Ga3AlO6 (R3, #146), neutral O vacancy (V_O) (site 1 of 2), 40-atom cell, from the pure elements
functional: DFT-PBEsol
ΔE_f: 5.25 eV

MgScZr6Si8 (C2, #5)
functional: DFT-r2SCAN
remark: doubtful: it includes the strain energy of another functional's geometry
formation energy: -0.82 eV atom⁻¹